DFT results

HSEsol predicts that RbAgHgTe₂ (rubidium silver mercury telluride) (No. 10) has an energy of formation of -0.54 eV/atom.

r²SCAN predicts that CsRbO (cesium rubidium oxide) (No. 31) has an energy of formation of -1.04 eV/atom.

r2SCAN+rVV10 gives UO2Cl (C2/m) an energy of formation of -3.10 eV/atom. In the lab, UO2Cl (phase not stated) shows a formation enthalpy of -1171.1 kJ/mol, or -3.0344 eV/atom (298.15 K).

HSEsol predicts that Ag₃Mg₈Al₃S₁₄ (silver magnesium aluminum sulfide) (No. 4) has an energy of formation of -1.29 eV/atom.

r2SCANh predicts that barium indium tantalate (No. 225) has an energy of formation of -2.99 eV/atom.

r2SCANh gives YAP (yttrium orthoaluminate) an energy of formation of -3.67 eV/atom. When it is measured, the formation enthalpy is -1813.4 kJ/mol (perovskite, 298 K).

r²SCAN gives Al(SeO₃)Br·6H₂O (No. 146) an energy of formation of -1.19 eV/atom.

r2SCAN+rVV10 gives MgNi₂Se₄ (magnesium nickel selenide) (No. 12) an energy of formation of -0.55 eV/atom.

r²SCAN predicts that MgCr₂B₆ (magnesium chromium boride) (No. 71) has an energy of formation of -0.24 eV/atom.

rev-vdW-DF2 gives hypochlorous acid (No. 19) an energy of formation of -0.45 eV/atom.

r²SCAN predicts that Li₃TiCl₆ (lithium titanium chloride) (No. 129) has an energy of formation of -1.95 eV/atom.

r2SCAN+rVV10 gives HfAs2Te3 (Cmc21) an energy of formation of -0.43 eV/atom.